Simulation summary

Compound & Symmetry & Case & Method & Remark & Result \\
\hline
α-Al2O3 & R-3c & F on O's site next to Zr on Al's site, in its lowest form at each charge & DD-r2SCAN & not checked against measurements & relaxation volume at charge +1, Fermi level at the top of the valence band 13.1 Å³; relaxation volume for q = +1, E$_{F}$ at the CBM 21.2 Å³ \\
columbium & - & substitutional yttrium atom & r2SCAN & the same calculation in PBEsol missed its lab check & relaxation volume ΔV$_{rel}$ 9.9 Å³; slope of the defect formation energy versus biaxial strain in the (110) plane (tensile positive) -50 meV/%; strain derivative of the defect formation energy under uniaxial tension along [100] -32 meV/% \\
niobium trialuminide & I4/mmm & helium in an interstitial position, most stable site, He next to 5 Al & r2SCAN & rough, from a coarse k-mesh & relaxation volume ΔV$_{rel}$ 7.9 Å³ \\
rutile SnO2 & P42/mnm & F on O's site next to Ga on Sn's site, in its lowest form at each charge & DD-r2SCAN & not checked against measurements & relaxation volume ΔV$_{rel}$ of the 0 charge state -3.9 Å³; slope of the defect formation energy versus biaxial strain in the (001) plane (tensile positive) for charge state 0 55 meV/%; formation energy change per unit tensile strain under [100] uniaxial stress, defect charge 0 11 meV/% \\
gallium mononitride & - & manganese substituting for gallium complexed with hydrogen in an interstitial position, in its lowest form at each charge & DD-r2SCAN & the pair may not be bound; not checked against measurements & relaxation volume at charge +2, Fermi level at the top of the valence band 7.5 Å³; relaxation volume for q = +2, E$_{F}$ at the CBM 19.6 Å³; change in formation energy per unit tensile biaxial strain in the (001) plane for charge state +2 with the Fermi level at the valence band maximum -133 meV/%; slope of defect formation energy vs. tensile strain, uniaxial stress along [100], charge +2, Fermi level at the valence band edge -45 meV/% \\
bixbyite scandium(III) oxide & - & nitrogen substituting for oxygen complexed with nitrogen substituting for oxygen, in its lowest form at each charge & HSE06 & not checked against measurements & relaxation volume at charge +2, Fermi level at the top of the valence band 6.6 Å³; relaxation volume for q = +2, E$_{F}$ at the CBM 9.2 Å³ \\
sinoite (disilicon dinitride oxide) & - & boron substituting for silicon complexed with phosphorus substituting for silicon, in its lowest form at each charge & HSE06 & not checked against measurements & relaxation volume ΔV$_{rel}$ of the 0 charge state -7.6 Å³; slope of the defect formation energy versus biaxial strain in the (001) plane (tensile positive) for charge state 0 23 meV/%; formation energy change per unit tensile strain under [100] uniaxial stress, defect charge 0 -67 meV/% \\
diamond-cubic Ge & Fd-3m & As on Ge's site next to a vacancy of Ge, in its lowest form at each charge & r2SCAN & - & relaxation volume at charge -2, Fermi level at the top of the valence band -16.3 Å³; relaxation volume for q = -2, E$_{F}$ at the CBM -31.2 Å³; minimum dE_f/dε over defect orientations for biaxial tensile strain in the (001) plane, q = -2, E$_{F}$ at the VBM 75 meV/%; maximum dE_f/dε over defect orientations for biaxial tensile strain in the (001) plane, q = -2, E$_{F}$ at the VBM 135 meV/%; minimum ∂E$_{form}$/∂ε over orientations, uniaxial tension along [110] with lateral relaxation, charge state -2, Fermi level at E$_{v}$ 15 meV/%; maximum strain derivative of the defect formation energy over orientations, uniaxial tension along [110], charge state -2, Fermi level at the VBM 117 meV/% \\